Sn3Ge2Si7 (P3m1) was studied in hybrid DFT (HSE06), where its computed band-gap energy equals 0.74 eV. Within hybrid DFT (HSE06), Co3Pd2 (R-3m) (no spin) is found to have a computed band-gap energy of 0.00 eV. Sr2PtNiO6 (R-3) was studied in OFR2 (remark: doubtful: the gap is so narrow that the bands may be crossed or inverted), where its computed band-gap energy equals 0.05 eV. Pb2HfNbO6 (P4/mmm) was studied in HSE12s+SOC, where its computed band-gap energy equals 0.00 eV. CoIn2PbO6 (R3) was studied in PBEsol+DMFT, where its computed band-gap energy equals 0.68 eV. Within HSEsol, Zn4NiCuGa2 (P4/mmm) is found to have a computed band-gap energy of 0.00 eV. Within HSE12s, Sr2CaRuO6 (I4/m) (remark: doubtful) is found to have a computed band-gap energy of 0.89 eV. Ti4InN3 (P6_3/mmc) was studied in AM05, where its computed band-gap energy equals 0.00 eV. Rh2CoBi (I4/mmm) (spins 120° spiral) was studied in DFT (r2SCAN), where its computed band-gap energy equals 0.00 eV. Within hybrid DFT (HSE06), NiPtAg12 (P-1) is found to have a computed band-gap energy of 0.00 eV. ZrNi2Sb2 (I4/mmm) was studied in hybrid DFT (HSE06), where its computed band-gap energy equals 0.00 eV. BaTiPb2O6 (P4mm) was studied in DFT (PBEsol), where its computed band-gap energy equals 0.30 eV.